Simulation summary

At the r2SCAN molecular dynamics level, the recoil ejection of NH2 from the surface of AlN(0001) with three of every four top Al atoms bonded to NH2 and the fourth to NH3 (single 5.31 eV recoil event, entire NH2 fragment knocked perpendicularly away from the surface, initially held by 1 N–Al bond with its N atom 0.57 Å lower than the highest atom, lateral cell area 1.00 nm², 0 K) shows an instantaneous restoring force experienced by the NH2 moiety at time 6.83 fs of 2.51 eV/Å, an instantaneous restoring force experienced by the NH2 moiety at time 14.23 fs of 2.05 eV/Å, an instantaneous restoring force experienced by the NH2 moiety at time 22.91 fs of 1.49 eV/Å, an instantaneous restoring force experienced by the NH2 moiety at time 33.41 fs of 1.24 eV/Å, an instantaneous restoring force experienced by the NH2 moiety at time 45.41 fs of 0.66 eV/Å and an instantaneous restoring force experienced by the NH2 moiety at time 60.41 fs of 0.40 eV/Å.